{"formula": "Mo(N(CH3)2)4 adsorbed on Mo(321) precovered with 10.8 NH per nm²", "case": "in-plane cell area 1.67 nm²", "xc": "r2SCAN+rVV10//rev-vdW-DF2", "remark": "the same calculation in rev-vdW-DF2 missed its lab check on clean surfaces", "adsorption energy E_ads (negative = bound) [eV]": -0.84}
{"formula": "rhombohedral perovskite LaAlO3", "case": "Zn incorporated on the Al sublattice, lowest formation energy configuration for each q", "xc": "hybrid DFT (HSE06)", "remark": "rough, as the host's stress is far from linear; not checked against measurements", "hydrostatic strain-induced shift in formation energy for charge state q = -1 at ΔV/V = -1.5%, with EF at the valence band maximum [meV]": 183, "hydrostatic strain-induced shift in formation energy for charge state q = -1 at ΔV/V = +1.5%, with EF at the valence band maximum [meV]": -179, "strain-induced shift in formation energy under +2% in-plane biaxial strain on (001), q = -1, EF = E_VBM [meV]": -505, "change in defect formation energy at -1% strain under uniaxial stress along [100] for charge state -1, most favorable orientation, Fermi level at the VBM [meV]": -39, "change in defect formation energy at +1% strain under uniaxial stress along [100] for charge state -1, most favorable orientation, Fermi level at the VBM [meV]": -85}
{"formula": "boron in-diffusion at the Si/Ti-terminated C54-TiSi2(131) surface", "case": "a < b < c axes, 1.4 B atoms/nm² coverage, out of the favoured surface site into the favoured site at most 2.15 Å below the surface", "xc": "BEEF-vdW + harmonic transition-state theory on rescaled rev-vdW-DF2 geometries and vibrations", "remark": "not checked against measurements; a lower minimum on the outer side makes the barrier from there higher; the saddle leads to a state with a displaced host atom", "rate constant at 200 °C expressed as log₁₀(k/s⁻¹)": 8.3, "rate constant at 300 °C expressed as log₁₀(k/s⁻¹)": 9.1, "rate constant at 400 °C expressed as log₁₀(k/s⁻¹)": 9.7}
{"formula": "wurtzite AlN", "sg": "P63mc, hexagonal", "case": "pair made of B incorporated on the Al sublattice and B incorporated on the Al sublattice, charge -1, spin 1/2, about C1 symmetry, nucleus: Al with 4 N at 1.90 to 1.96 Å, 3.06 Å from the atom with the most spin", "xc": "r2SCAN on HSE06 geometries", "remark": "this charge is never the stable one", "quadrupole coupling constant CQ(²⁷Al) [MHz]": 4.03, "spin-up minus spin-down electron count in the atom's Voronoi cell [electrons]": 0.017}
{"formula": "reaction Rh(EtCp)(cod)* → Rh(cod)* + (EtCp)* on Rh(211) precovered with 7.3 CO per nm²", "case": "1.78 nm² cell, cod: 1,5-cyclooctadiene", "xc": "rev-vdW-DF2", "remark": "this method missed its lab check on clean surfaces' barriers", "intrinsic activation energy of the surface step, from the adsorbed reactant [eV]": 0.68, "apparent activation energy relative to the gas-phase reactant [eV]": -1.37}
{"formula": "bare Cu(111) surface", "case": "C atom (bonded to 3 H and N; one of 4 alike) of intact adsorbed Mo(NtBu)2(NMe2)2, at a coverage of 0.67/nm²", "xc": "r2SCAN+rVV10", "smallest bonded C–H distance [Å]": 1.09, "distance from C to its farthest bonded H neighbor [Å]": 1.10, "carbon–nitrogen bond length [Å]": 1.47, "height z (z = 0 at the top heavy atom of the adsorbate-free surface) [Å]": 2.8}
{"formula": "the reactant complex of the gas-phase ligand exchange RuCl4 + SiH(CH3)3 → RuHCl3 + SiCl(CH3)3", "case": "singlet", "xc": "PW6B95-D3(BJ)//ωB97X-D3(BJ)", "remark": "not checked against measurements; a ground state's spin is unsure", "ΔH(298 K) relative to separated reactants [kJ/mol]": -47.5}
{"formula": "clean iridium (111) surface", "case": "ordered monolayer of the amine C10H6F17N (R-NH2 → RNH2*, R = 1H,1H,2H,2H-perfluorodecyl), surface density 3.14 molecules per nm², 2 in each cell", "xc": "r2SCAN+rVV10 on rev-vdW-DF2 geometries", "remark": "this kind of calculation missed its lab check; such changes were mostly too negative", "work function change upon coating [eV]": -1.71}
{"formula": "Si(100)-(2×1), with one F on each dimer atom", "case": "surface Si atom (bonded to F and 3 Si, and to O of the adsorbate; 1.4 Å below the adsorbate-free surface's top heavy atom) beside intact adsorbed AlMe2(OiPr), coverage 0.85 per nm²", "xc": "r2SCAN ΔSCF on r2SCAN+rVV10 geometries", "remark": "its lab check passed, but had no case like this; at best metastable, as a reacted form is lower", "binding energy Eb of the silicon 2p3/2 level with respect to the vacuum level of the surface without adsorbates (calibrated to one measured line) [eV]": 107.17, "Si 2p3/2 chemical shift referenced to the substrate's own Si 2p3/2 line [eV]": 1.63, "initial-state contribution to the Si 2p3/2 core-level shift relative to the substrate peak [eV]": 1.16, "final-state (screening) contribution to the Si 2p3/2 binding energy shift from the substrate line [eV]": 0.47}
{"formula": "the gas-phase protolysis In(CH3)2(OH) + H2O → In(CH3)(OH)2 + CH4", "xc": "CCSD(T)//ωB97X-D3(BJ)", "remark": "the same calculation in ωB97M-V missed its lab check on activation energies; its basis overbinds saddles with such heavy atoms, so the barrier is probably too low", "enthalpy barrier at 298 K with respect to the free reactants on the singlet potential energy surface [kJ/mol]": 57.8}
{"formula": "the reaction NbBr5* → NbBr4* + Br* on Si-terminated NbSi2(10-12) precovered with 6.5 CH3 per nm²", "case": "1.53 nm² cell", "xc": "rev-vdW-DF2", "remark": "this method missed its lab check on clean surfaces' barriers; the barrier may be far too high, as the path may not begin at the reactant's lowest pose; the surface itself rearranges; the layer rearranges into a higher form than its reference, and a lower one may exist; may include a further rebuilding of the surface; only an estimate, as no saddle converged; it binds differently on the clean surface", "difference in gas-referenced transition-state energy between the covered and clean surfaces (covered − clean) [eV]": 2.61}
{"formula": "Nb", "sg": "Im-3m, cubic", "case": "unsupported 1.17-nm-thick nanosheet with (110) faces, made, thickness: 5 atomic layers, adsorbate: N (ordered, top side only), coverage: 6.4 atoms/nm²", "xc": "DFT (r2SCAN)", "remark": "this method missed its lab check on elements' work functions; magnetic here, unlike the bulk, perhaps spuriously", "electron work function W, mean of the top and bottom sides [eV]": 4.55}